Calculated properties

regular As–As bond with 2 extra F near the interface of As-terminated GaAs(001) capped by Al2O3, d = 1.0 Å into GaAs, interface 1: upper As-term. GaAs(001)/Al2O3 / DFT-HSE06 (remark: one site in one model; shallow levels aren't counted; the passivant doesn't stay bonded at the defect; the defect moves or rebonds away from this site) / charge state stable throughout the band gap of GaAs -2 e